At the r2SCAN+rVV10 level, bixbyite Sc₂O₃ shows a calculated band gap of 4.43 eV. When it is measured, the band gap is 6.0 eV (cubic).